Computed values

| Compound | Space group | Case | experiment | Theory | Remark | Result |
|---|---|---|---|---|---|---|
| cubic LiMgPtAs | F-43m, cubic | - | - | r2SCAN | - | bulk modulus B 100 GPa |
| NaC12 | - | atomically thin sheet | - | r2SCAN | - | DOS near EF (about ±0.2 eV) 0.185 states/eV per atom |
| rhombohedral Al6NAs5 | R3, rhombohedral | - | - | HSE06 | - | formation enthalpy -0.65 eV/atom |
| tetragonal Au4Ga3Sb | I4/mmm, tetragonal | on the lattice of Au4Sn3Sb | - | r2SCAN | - | ⟨dNN⟩ 2.787 Å; average distance from the Ga site to its 6 nearest neighbors 2.832 Å |
| tetragonal MgPt2Al | P4/mmm, tetragonal | -0.5% uniaxial strain along [001] | - | r2SCAN | - | average transverse strain 0.172 % |
| trigonal V6TeSe | P3, trigonal | at 6 GPa | - | PET-OMAD-S (machine-learned potential) | - | mean atomic volume 13.1 Å³/atom |
| trigonal ZrSeTe | P3m1, trigonal | +2.4% biaxial strain in the (0001) plane | - | r2SCAN+rVV10 | - | (0001) out-of-plane strain -1.339 % |
| tetragonal AuZrP2 | P4/nmm, tetragonal | - | - | HSE06 | - | theoretical band gap 0.00 eV |
| monoclinic Sc2SSeTe | Pm, monoclinic | - | - | N12-SX | - | theoretical minimum direct band gap 1.051 eV |
| tetragonal MnRu4Pb3 | I4/mmm, tetragonal | +1.6% biaxial strain in the (001) plane | - | r2SCAN | - | lattice parameter a 4.661 Å; c lattice constant 12.73 Å; volumetric mass density 12.98 g/cc; ⟨dNN⟩ 2.790 Å; minimum first-shell distance around Mn 2.806 Å; longest Mn bond length in the first coordination shell 2.806 Å |
| trigonal Nb3TiSi2Sn2 | P-3m1, trigonal | P-3m1 order with 20% unlike pairs | - | AM05 | doubtful: it includes the strain energy of another functional's geometry | formation enthalpy -0.30 eV/atom |
| In3TlAl2Sb6 | Pmm2 | - | - | HSE06 | - | theoretical band gap 0.40 eV |
| hexagonal MgNi2Te3 | P6322, hexagonal | +0.8% biaxial strain in the (0001) plane | - | r2SCAN | - | DOS near EF (about ±0.4 eV) 0.587 states/eV per atom; energy difference ΔE with respect to the unstrained lattice 0.850 meV atom⁻¹; mean in-plane stress σ∥ (positive = tensile) 0.859 GPa |
| monoclinic Ti8C2N3 | C2/m, monoclinic | -0.75% biaxial strain in the (001) plane | - | TM | - | DOS near EF (about ±0.4 eV) 0.507 states/eV per atom |
| orthorhombic Sr4SeTe3 | Cmmm, orthorhombic | -1.2% uniaxial strain along [100] | - | PBEsol | - | mean atomic volume 34.3 Å³/atom |
| trigonal RaMgPH | P3m1, trigonal | - | - | HSE06 | - | mean atomic volume 22.6 Å³/atom |
| triclinic Mg2HfTiN4 | P-1, triclinic | P-1 order | - | PET-OMAD-S (machine-learned potential) | - | mean atomic volume 10.4 Å³/atom |
| hexagonal Ti3Pd2PtIn3 | P-62m, hexagonal | - | - | PBEsol | - | net spin moment 0.13 Bohr magnetons per atom |
| SnGaF5 | C2/c | - | - | HSE06+BSE | - | median energy of optical transitions 6.663 eV |
| tetragonal Mg2CdHgSe4 | I-42m, tetragonal | - | - | PBEsol | - | formation enthalpy -0.80 eV/atom |
| monoclinic C26H16O2 | P21/c, monoclinic | +3% biaxial strain in the (010) plane | - | HSE06+D3(BJ) | - | me* 1.92 m_0 |
| Pt2Mo-type VNi2 | Immm, orthorhombic | +4.5% shear strain between [010] and [100] | - | MACE-MPA-0 (machine-learned potential) | - | energy difference ΔE with respect to the unstrained lattice 8.911 meV atom⁻¹; shear stress 5.483 GPa |
| rhombohedral Sc2O3 | R-3, rhombohedral | - | Sc2O3 (C-type (bcc), Ia-3): formation enthalpy -1909 kJ/mol (298.15 K) | MACE-MPA-0+D3(BJ) (machine-learned potential) | - | formation enthalpy -3.68 eV/atom |
| hexagonal Sc2Hf3Fe | P63/mmc, hexagonal | - | - | HSE06 | - | formation enthalpy 0.32 eV/atom |
| Ta2IrAl3 | P63/mmc | at 16 GPa | - | HSE12s | - | theoretical band gap 0.00 eV |
| Ba2FePbO6 | Fm-3m | at 3 GPa | - | TM | not the ground state | DOS near EF (about ±0.2 eV) 0.109 states/eV per atom; spin polarisation in the vicinity of the Fermi level -17.91 %; maximum local spin moment 2.784 μ_B |
| 4Hb-TaS2 | - | +1.5% biaxial strain in the (0001) plane | unstrained TaS2 (4Hb, P63/mmc): a = 3.332, c = 23.62 Å; unstrained TaS2 (trigonal): density 7.1 g/cm³ (powder, pyknometric) | r2SCAN+D3(BJ) | - | lattice parameter a 3.392 Å; c lattice constant 23.66 Å; volumetric mass density 6.903 g/cc; ⟨dNN⟩ 2.477 Å; minimum first-shell distance around S 2.470 Å; longest S bond length in the first coordination shell 2.484 Å |
| tetragonal HgAl2O4 | P-42m, tetragonal | - | - | MACE-MPA-0 (machine-learned potential) | - | mean atomic volume 14.0 Å³/atom |
| monoclinic Mg3Y2LuN3O3 | C2/m, monoclinic | - | - | HSE06 | - | me* 0.30 m_0 |
| W2Re2S7Se | P3m1 | at 2 GPa | - | r2SCAN+rVV10 | - | theoretical band gap 0.00 eV |
| CaZrN2 | I-42d | - | - | LDA | doubtful: it includes the strain energy of another functional's geometry | formation enthalpy -1.61 eV/atom |
| orthorhombic Cu6MgGe | Cmmm, orthorhombic | Cmmm order | - | r2SCAN | - | theoretical band gap 0.00 eV |